Calculated properties

Y2Ga3Ge2 (C2/m) / r²SCAN / imaginary part of the interband dielectric function at 3 eV 18 / imaginary part of the interband dielectric function at 5 eV 7.9
BaMg3Ni (Pm-3m) / r²SCAN / imaginary part of the interband dielectric function at 0.5 eV 19 / imaginary part of the interband dielectric function at 0.75 eV 15 / imaginary part of the interband dielectric function at 1 eV 7.8 / imaginary part of the interband dielectric function at 1.25 eV 10 / imaginary part of the interband dielectric function at 1.5 eV 11 / imaginary part of the interband dielectric function at 2 eV 18